DFT results

With rev-vdW-DF2, we obtain for Hf(N(CH3)2)2 adsorbed on Si-terminated HfSi(210) (axes b < c < a) a shortest adsorbate-to-substrate Hf–Si bond distance of 2.53 Å, a shortest Hf(adsorbate)–Hf(surface) bond length of 3.04 Å, a shortest adsorbate-to-substrate N–Hf bond distance of 2.37 Å, a longest hafnium-nitrogen bond length in the adsorbate of 2.19 Å, a length of the C–N bond in the adsorbed state of 1.47 Å and a longest hafnium-carbon bond length in the adsorbate of 2.70 Å.